Calculated properties

Formula & Symmetry & Theory & Volume [Å³/atom] \\
\hline
LiZnBe$_3$AsTe$_3$ & P3m1, trigonal & DFT-r2SCAN & 21.5 \\